Calculated properties

NbMo2Se2Te4 (P3m1) | rVV10 | average volume per atom: 25.9 Å3/atom